{"compound": "BaLaCuO₄", "space_group": "Fmm2", "method": "SevenNet-l3i5 (machine-learned potential)", "volume [Å³/atom]": 14.5}
{"compound": "B₅N₂P₂As", "space_group": "I4̄m2", "system": "Al substituting for B (Al(B)) (next to 2 N), sublattice concentration 1/25", "method": "rev-vdW-DF2", "remark": "doubtful: it includes the strain energy of another functional's geometry", "substitution energy E_sub [eV]": -0.17}